DFT results

Crystal; Case; Functional; Remark; Transition level above valence band of amorphous La2O3 (+1/0) [eV]
interstitial O near the interface of amorphous La2O3 on amorphous SiO2; 4.4 Å into the amorphous La2O3 from interface 1, bonded to 2 La + 1 Si at charge +2, bonded to 2 La + 1 Si at charge -2; TASK; "one site in one model; one charge is only metastable; includes a wider rearrangement of the stack; the defect moves or rebonds away from this site; not converged with the cell's size; its depth differs with its charge; the same calculation in HSE06 missed its lab check"; -0.14